First-principles data

At the DFT-HSE06 level, SrLaZnTaO₆ (space group F4̄3m, no. 216) shows a computed band gap of 4.89 eV. According to DFT-r2SCAN, Pt5InSi (space group P4/mmm) has a volume of 15.9 Å³ per atom. At the DFT-r2SCAN level, VFeBe₄ (space group P3̄m1, no. 164) shows a bulk modulus of 142 GPa. At the DFT-HSE06 level, BaSrSF2 (space group P3m1) shows a computed band gap of 4.63 eV.